DFT results

- Ca3 In1 [P63/mmc]: r2SCAN electrons per atom (filled shells, In 5s) 1.6, band centre from the Fermi level (filled shells, In 5s) -5.49 eV, electrons per atom (filled shells, In 5p) 4.0, band centre from the Fermi level (filled shells, In 5p) -1.40 eV
- F6 Mn1 Rb2 Zn1 [Fm-3m]: r²SCAN+U Neel temperature 1.7 K, mean field temperature 4.8 K, Curie Weiss temperature -14 K, magnon bandwidth 0.97 meV, fastest magnon speed 0.61 km/s, slowest magnon speed 0.09 km/s
- Y6FeSi2S14 [P3]: r2SCAN electron density of states mass 9.2 m_e, effective density of conduction states at 300 K 7e+20 per cm³, distance to the next conduction band of its spin 0.23 eV, hole density of states mass 12 m_e, effective density of valence states at 300 K 9.8e+20 per cm³, distance to the next valence band of its spin 0.56 eV
- Ti1 Zr5 [P-62m]: r2SCAN colour CIELAB (L*) 83, colour CIELAB (a*) -1, colour CIELAB (b*) 0.00, colour CIELAB (C*) 1
- Ni4 Pd2 Pt1 [Cmmm]: r2SCAN colour CIELAB (L*) 86, colour CIELAB (a*) 1, colour CIELAB (b*) 5, colour CIELAB (C*) 5
- Au4 Ga3 Sn1 Sr2 [P-4m2]: r2SCAN permittivity at 633 nm (ε1) -12, permittivity at 633 nm (ε2) 17
- NaCl-type RaO: HSE06 theoretical band gap 3.12 eV
- LaTa2Ru3 [P4/mmm]: r2SCAN electrons per atom (filled shells, La 5d) 2.4, band centre from the Fermi level (filled shells, La 5d) -1.70 eV, electrons per atom (filled shells, La 4f) 0.2, band centre from the Fermi level (filled shells, La 4f) -1.08 eV, electrons per atom (filled shells, Ta 5d) 3.7, band centre from the Fermi level (filled shells, Ta 5d) -3.35 eV